Cu on the Al site at the Σ3 (112)[1-10] symmetric tilt grain boundary of CsCl-type NiAl, 1.24 solute atoms per nm² / r²SCAN + Landauer transport (remark: this method missed its lab check on pure metals' clean boundaries; may not be converged) / additional specific resistance due to the solute 0.020 fΩ m² / resistance-area product 0.311 fΩ m² / average electron reflection coefficient 24.5 % / Landauer conductance per unit area 0.7900 ×10¹⁵ S/m²
hcp Ru (11-21)[1-100] symmetrical tilt grain boundary containing F, substituting for Ru, 2.39 solute atoms per nm² / r²SCAN + Landauer transport (remark: this method missed its lab check on pure metals' clean boundaries; the solute changed the boundary's structure) / additional specific resistance due to the solute 0.211 fΩ m² / resistance-area product 0.606 fΩ m² / average electron reflection coefficient 48.7 % / Landauer conductance per unit area 0.8035 ×10¹⁵ S/m²
Cu at the Σ11 (113)[1-10] symmetric tilt grain boundary in fcc Ir, substituting for Ir, 1.17 solute atoms per nm² / r²SCAN + Landauer transport (remark: this method missed its lab check on pure metals' clean boundaries; may not be converged) / additional specific resistance due to the solute 0.063 fΩ m² / resistance-area product 0.347 fΩ m² / average electron reflection coefficient 41.4 % / Landauer conductance per unit area 1.193 ×10¹⁵ S/m²
ruthenium-containing Σ = 5 (001) twist boundary in face-centred cubic Cu, substituting for Cu, 3.13 solute atoms per nm² / PBEsol + Landauer transport (remark: the same calculation in r2SCAN missed its lab check on pure metals' clean boundaries; what a magnetic solute adds depends strongly on the functional; the functionals differ on the solute's moment; may not be converged; its magnetic state is unsure) / additional specific resistance due to the solute 0.455 fΩ m² / resistance-area product 0.615 fΩ m² / average electron reflection coefficient 40.6 % / Landauer conductance per unit area 0.6599 ×10¹⁵ S/m²
B at the Σ3 (111)[1-10] STGB in bcc Mo, interstitial, 1.45 solute atoms per nm² / r²SCAN + Landauer transport (remark: this method missed its lab check on pure metals' clean boundaries) / additional specific resistance due to the solute -0.003 fΩ m² / resistance-area product 0.782 fΩ m² / average electron reflection coefficient 48.6 % / Landauer conductance per unit area 0.6220 ×10¹⁵ S/m²
N at the Σ3(112)[1-10] symmetric tilt GB in fcc Rh, interstitial, 2.83 solute atoms per nm² / LAK + Landauer transport (remark: the same calculation in r2SCAN missed its lab check on pure metals' clean boundaries; the solute changed the boundary's structure; the functionals differ widely on the added resistance; may not be converged) / additional specific resistance due to the solute 0.047 fΩ m² / resistance-area product 0.394 fΩ m² / average electron reflection coefficient 47.9 % / Landauer conductance per unit area 1.215 ×10¹⁵ S/m²